rhombohedral lutetium scandium oxide LuSc3O6 (No. 146)
functional: r2SCAN
modulus of rigidity: 85 GPa
Young's modulus E: 220 GPa

tetragonal barium nickel palladium phosphide BaNiPdP2 (No. 129)
functional: r2SCAN
modulus of rigidity: 34 GPa
Young's modulus E: 89 GPa

tetragonal lutetium nickel silicide LuNi2Si2 (No. 139)
functional: r2SCAN
modulus of rigidity: 75 GPa
Young's modulus E: 193 GPa

InAlO3 (C2/m)
functional: PBE
modulus of rigidity: 65 GPa
Young's modulus E: 169 GPa

TiCrBeB (Pmmn)
functional: r2SCAN
modulus of rigidity: 139 GPa
Young's modulus E: 321 GPa

hexagonal zirconium vanadium sulfide ZrVS2 (No. 194)
functional: r2SCAN
modulus of rigidity: 81 GPa
Young's modulus E: 198 GPa

orthorhombic BaP2N4 (No. 46)
functional: r2SCAN
modulus of rigidity: 68 GPa
Young's modulus E: 173 GPa

hexagonal intermetallic GdIrIn (No. 189)
functional: r2SCAN
modulus of rigidity: 37 GPa
Young's modulus E: 100 GPa

cubic intermetallic MgZrAu2 (No. 225)
functional: r2SCAN
modulus of rigidity: 35 GPa
Young's modulus E: 96 GPa

tetragonal intermetallic CaIr4Be2Zn2 (No. 139)
functional: r2SCAN
modulus of rigidity: 57.7 GPa
Young's modulus E: 149 GPa

orthorhombic CuPS (No. 44)
functional: r2SCAN
modulus of rigidity: 44.7 GPa
Young's modulus E: 115 GPa

orthorhombic TiNF (titanium nitride fluoride) (No. 59)
functional: r²SCAN+rVV10
modulus of rigidity: 59 GPa
Young's modulus E: 144 GPa

tetragonal neodymium yttrium osmium silicide NdYOs3Si3 (No. 129)
functional: r2SCAN
modulus of rigidity: 67 GPa
Young's modulus E: 168 GPa

trigonal intermetallic LiScZn2Sn2 (No. 156), ISPIN = 1
functional: r2SCAN
modulus of rigidity: 42 GPa
Young's modulus E: 103 GPa

RbLi2YF6 (Pmc21)
functional: r2SCAN
modulus of rigidity: 24 GPa
Young's modulus E: 47 GPa

orthorhombic strontium rhodium zinc phosphide Sr2Rh3ZnP4 (No. 21)
functional: r2SCAN
modulus of rigidity: 30 GPa
Young's modulus E: 80 GPa